| compound | symmetry | theory | modulus of rigidity [GPa] | E [GPa] |
|---|---|---|---|---|
| MoRuGa2Si2 | F222 | DFT-r2SCAN | 113 | 284 |
| Mo2 Si1 | P6222, hexagonal | DFT-PBEsol | 143 | 364 |
| Sc3O4 | Fd-3m | DFT-PBEsol | 57 | 154 |
| Al1 La1 N2 | I-42d, tetragonal | DFT-r2SCAN | 60 | 157 |
| Ga1 In1 Mg1 Se2 Te2 | P1, triclinic | r²SCAN+rVV10 | 17 | 44 |
| B3 Na1 Si1 | R-3m, rhombohedral | DFT-r2SCAN | 74 | 182 |
| Sr2PbZr3O9 | Pnma | DFT-r2SCAN | 80 | 202 |
| Ag2 O10 P1 Ti2 V1 | Pna21, orthorhombic | r²SCAN+rVV10 | 34 | 86 |